Computed values

With PBEsol, we obtain for YIn₄N₅ (I4/m) an average electron effective mass of 0.11 m0.